Compound & Symmetry & Case & Functional & Remark & Result & observed \\
\hline
Sc6Rh5Ge & Immm & neutral Rh vacancy (VRh) (site 3 of 3), 24-atom supercell & DFT (PBEsol) & - & density of states within about 0.4 eV of the Fermi level 0.556 states/eV per atom & - \\
CsCrSe2 & R-3m & - & DFT (PBEsol) & - & hole mass (harmonic mean over directions) 1.186 m_e; shear modulus (Hill average) 28.52 GPa; Young's modulus (Hill average) 71.55 GPa; elastic constant C11 89.27 GPa; elastic constant C12 24.99 GPa; elastic constant C13 29.31 GPa & - \\
HfZr12Al3 & P4/mmm & neutral Zr vacancy (VZr) (site 5 of 5), 32-atom supercell & rMS-RPBEl & - & density of states within about 0.4 eV of the Fermi level 1.077 states/eV per atom & - \\
TiNbV & P4/nmm & (110) face, 8.9 Å thin film & r2SCAN meta-GGA & - & work function 4.59 eV & - \\
HfMnIr2Co2Al2 & P-4m2 & neutral Hf vacancy (VHf), 32-atom host supercell, chemical potentials taken from the elemental phases & r2SCAN meta-GGA & - & formation energy 4.91 eV & - \\
MnPt2Se6 & C2/m & - & HSE06 hybrid DFT & - & largest spin moment on one atom 3.754 μB & - \\
HfTa3Si2 & Fmm2 & (110) face, 8.8 Å thin film & r²SCAN+SOC & - & work function 3.91 eV & - \\
TiNb & P4/mmm & (110) face, 9.7 Å thin film & vdW-DF-cx & doubtful: it includes the strain energy of another functional's geometry & surface energy 2.33 J/m² & - \\
2H-ScCuO2 & P63/mmc & Lu substituting for Sc, 25% Lu & HSE06 hybrid DFT & - & calculated widest gap near the Fermi level 3.730 eV; calculated gap between filled and empty levels 3.730 eV & undoped ScCuO2 (phase not stated): optical gap = 3.3 eV \\
HBiSe2O6 & Cc & free-standing 2D crystal, 2L & HSE06+D3 & - & calculated smallest direct gap 4.835 eV & - \\
Sr3Pt & P312 & K incorporated on the Sr sublattice (KSr), 1 out of 18 & OFR2 & doubtful: it includes the strain energy of another functional's geometry & substitution energy 0.93 eV & - \\
bcc W & - & substitutional Y (YW), 1 out of 32 & DFT-LDA & doubtful: it includes the strain energy of another functional's geometry & substitution energy 1.79 eV & - \\
RuNi2Cu2Al5 & Amm2 & - & PBEsol+DMFT & - & largest lasting moment of a d shell in the paramagnet 0.057 μB; largest instantaneous moment of a d shell 1.349 μB; mass enhancement of the quasiparticles 1.088 & - \\
La3Ni7Cu2 & C2/m & (100) face, 4.1 Å thin film & DFT (PBEsol) & - & work function 3.51 eV & - \\
MgZnHfO4 & Cm & - & HSE06 hybrid DFT & - & calculated band gap 4.89 eV & - \\
Mg3Se2Te & Cc & P incorporated on the Se sublattice (PSe) (site 1 of 2), 1 out of 16 & DFT (PBEsol) & - & net spin moment of the cell 1 μB; largest spin moment on one atom 0.341 μB & - \\